CoFe₂Pd (No. 123) was studied in SevenNet-l3i5 (machine-learned potential) (remark: doubtful: it relaxed to a cell whose proportions differ from the given one's by over 8%), where its incompressibility equals 148 GPa.